Compound  Symmetry  Case  Theory  Result
monoclinic MnFeSi₂ (410)  P2₁, no. 4  -  r2SCAN meta-GGA  surface energy γ 1.95 J/m^2
tetragonal Ba₂NbO₄  I4/mmm, no. 139  -  r2SCAN, for the best-conducting or the mean polarisation  lowest plasmon resonance energy (max-conductivity or avg. polarization) 1.75 eV
tetragonal ZrTiRu₂Rh₂Al₂  P4mm, no. 99  -  r2SCAN meta-GGA  Λ at κ_cum/κL = 0.5 (r2SCAN phonon BTE, 300 K) 52.4 nm; four-phonon contribution to the total scattering rate of heat-carrying phonons at room temperature (BTE, r2SCAN) 3.0 %
orthorhombic NaCaTa₂O₆  Pmn2₁, no. 31  -  r2SCAN meta-GGA  E_f -3.02 eV/atom
CsFeF6  Cmmm  wavelength: 193  HSE06 with independent particles  optical absorption coefficient at 193 nm (HSE06 bands) 63.14 per μm; HSE06 high-frequency dielectric constant in the independent-particle approximation 2.89; Abbe number from the HSE06 band structure 15.8
chalcopyrite CuBTe₂  -  temperature: 900, bands: hse06, carriers: electrons, doping: 19  perturbation theory (r2SCAN)  optical dielectric constant (AMSET input) 11.2
cubic AgTe₃  Im-3m, no. 229  -  G0W0 from r2SCAN  electron λ_inel (5 eV, G₀W₀) 3.9 nm; G0W0 quasiparticle lifetime of holes 2 eV below the Fermi level 4.3 fs; hole IMFP at 2 eV (G0W0) 4.1 nm
Sr2RuH6  Fm-3m  -  a fit to the RPA's screening (on r2SCAN's bands)  range-separation parameter 1.32 Å⁻¹